Computed values

According to DFT (PBE), ZnCdMg6O8 (P4/mmm) (uniaxial strain ε = +2% along [001]) has an electron effective mass m* of 0.27 mₑ. According to GFN1-xTB (tight binding), open-framework Si (Si24) ((100) plane strained biaxially by +3%, remaining dimensions unchanged) (remark: doubtful) has an electron effective mass m* of 0.40 mₑ. When unstrained Si (phase not stated) is measured, the electron mass is 0.19 m_e (lowest value of the anisotropic mass). At the DFT (r2SCAN) level, GeSn2N4 (P2_1/m) (uniaxial [001] strain of +3%, laterally clamped) shows an electron effective mass m* of 0.13 mₑ. According to DFT (PBE), NbLi2AsO6 (R-3) has an electron effective mass m* of 0.73 mₑ. At the DFT (PBE) level, Sn3Si2GeS12 (P2) (at 2.5 GPa) (remark: doubtful) shows an electron effective mass m* of 0.82 mₑ. According to DFT (PBE), AlGa2In2N5 (C222_1) (uniaxial strain ε = +1% along [010]) has an electron effective mass m* of 0.10 mₑ. At the r²SCAN+D3(BJ) level, RbBSe3 (P2_1/c) (ε_biax = +1.6% in the (100) plane) shows an electron effective mass m* of 1.04 mₑ. At the DFT (PBE) level, scheelite-type WPbO4 (I4_1/a) (under 6 GPa) shows an electron effective mass m* of 1.00 mₑ. At the DFT (LDA) level, Mo3WTe8 (Pmm2) (ε_biax = +1.6% in the (010) plane) (remark: doubtful) shows an electron effective mass m* of 0.55 mₑ. At the DFT (LDA) level, PbSnO2 (Cmc21) shows an electron effective mass m* of 0.27 mₑ. At the r²SCAN+rVV10 level, alpha-BeCl2 shows an electron effective mass m* of 0.60 mₑ. At the SCAN level, ScLaBr4Cl2 (Pm) (uniaxial strain ε = +0.75% along [001]) shows an electron effective mass m* of 1.97 mₑ. According to DFT (PBE), TiAl2SrO6 (P4/mmm) has an electron effective mass m* of 0.94 mₑ. According to DFT (PBE), ScInCu2O4 (P-3m1) has an electron effective mass m* of 0.48 mₑ. According to DFT (LDA), 3C-SiC (uniaxial [001] strain of -1.5%, laterally clamped) (remark: doubtful: the result may have an error that comes from the set-up or the analysis) has an electron effective mass m* of 0.30 mₑ. In the lab, unstrained SiC (zincblende, F-43m) shows an electron mass of 0.31 m_e. According to DFT (r2SCAN), ZrHf2O6 (Immm) has an electron effective mass m* of 1.27 mₑ.